First-principles data

1. third TS of the aqueous SiH(GeH3)F-GeH3 + HF reaction (Si-Ge bond-breaking pathway, cluster model of SiGe), 3 further explicit waters, etchant at 1 mol/L, associative path; at this point: H transfer: ωB97M-V/SMD//B3LYP-D4 net atomic charge of the leaving Ge from IAO population analysis -0.21 e